First-principles data

With r2SCAN + SOC, we obtain for free carriers (electrons) in triclinic InSe3 (P1) (remark: The undoped crystal's own electrons and holes change the coefficient by 10 μV/K or more up to 10¹⁸ per cm³ at 900 K, and the second set's often at heavier doping and lower temperature too. Those values hang on the gap, and on giving electrons and holes the same relaxation time. r2SCAN usually makes a gap too narrow. HSE06 gives these bands a gap of 1.37 eV) a Seebeck coefficient at 300 K (doping 1e+18 per cm³) of -388 μV/K, a Seebeck coefficient at 300 K (doping 1e+19 per cm³) of -210 μV/K, a Seebeck coefficient at 300 K (doping 1e+20 per cm³) of -90 μV/K and a Seebeck coefficient at 300 K (doping 1e+21 per cm³) of -19 μV/K.

With DFT-r2SCAN, we obtain for cubic Hf3Zn3N (Fd-3m) a mean phonon frequency (Hf) of 124 cm-1, a mean phonon frequency (Zn) of 160 cm-1 and a mean phonon frequency (N) of 493 cm-1.

Calculations on LaInIrO6 (P-31c) with DFT-r2SCAN (remark: without LO-TO splitting) yield a top optical phonon of 719 cm⁻¹.

With r2SCAN+U, we obtain for trigonal CsV(SO4)2 (P-3) a vibrational free energy (50 K) of 90 meV/atom, a vibrational free energy (100 K) of 87 meV/atom, a vibrational free energy (200 K) of 77 meV/atom, a vibrational free energy (298 K) of 60 meV/atom, a vibrational free energy (600 K) of -24 meV/atom and a vibrational free energy (1000 K) of -186 meV/atom.

Calculations on tetragonal iron diindium tetraselenide (FeIn2Se4) (I-42m) (300 K) with r2SCAN+rVV10 yield a lattice thermal conductivity of 5.3 W/(m K), an isotopically pure lattice thermal conductivity of 5.4 W/(m K), a lattice thermal conductivity in 100 nm grains of 3.0 W/(m K), a lattice thermal diffusivity of 3.6 mm²/s, an isochoric heat capacity of 1.45 MJ/(m³ K) and a heat capacity weighted anharmonic linewidth percent of frequency of 1.1.

Calculations on rock-salt tantalum(IV) carbide with DFT-r2SCAN yield a mean linear thermal expansion (1000 K) of 7.5 ppm/K and a mean linear thermal expansion (1300 K) of 7.6 ppm/K.

Experiment gives ZnSnP2 (disordered zincblende, F-43m) an electronic permittivity of 8.3 (300 K). With DFT-r2SCAN, we obtain for tetragonal zinc tin diphosphide (ZnSnP2) (P-4m2) a strongest Raman line of 336 cm-1, a strongest Raman line percent of area of 46, a strongest Raman line efficiency of 9000 ×10⁻⁹ per cm per sr, a total Raman efficiency of 20000 ×10⁻⁹ per cm per sr and a mean electronic permittivity of 10.66.

With HSE06 + SOC, we obtain for electrons in In3SbS6 (P21/m) a highest power factor over relaxation time (300 K) of 11 ×10¹⁰ W/(m K² s), a highest power factor over relaxation time (600 K) of 22 ×10¹⁰ W/(m K² s) and a highest power factor over relaxation time (900 K) of 36 ×10¹⁰ W/(m K² s).

Calculations on positive charge carriers (holes) in orthorhombic Ca2BiVO6 (Cmc21) with HSE06 + SOC yield a Seebeck coefficient at 600 K (doping 1e+18 per cm³) of 751 μV/K, a Seebeck coefficient at 600 K (doping 1e+19 per cm³) of 552 μV/K, a Seebeck coefficient at 600 K (doping 1e+20 per cm³) of 353 μV/K and a Seebeck coefficient at 600 K (doping 1e+21 per cm³) of 151 μV/K.

With r2SCAN + SOC, we obtain for holes in TeOF2 (P21) a Seebeck coefficient at 900 K (doping 1e+18 per cm³) of 777 μV/K, a Seebeck coefficient at 900 K (doping 1e+19 per cm³) of 578 μV/K, a Seebeck coefficient at 900 K (doping 1e+20 per cm³) of 381 μV/K and a Seebeck coefficient at 900 K (doping 1e+21 per cm³) of 188 μV/K.

With DFT-r2SCAN, we obtain for monoclinic CuBSeS (Cc) (remark: without LO-TO splitting) a top optical phonon of 630 cm⁻¹.

Calculations on electrons in ZnCl2 (P42/nmc) with HSE06 + SOC yield a Seebeck coefficient at 900 K (doping 1e+18 per cm³) of -513 μV/K, a Seebeck coefficient at 900 K (doping 1e+19 per cm³) of -317 μV/K and a Seebeck coefficient at 900 K (doping 1e+20 per cm³) of -140 μV/K.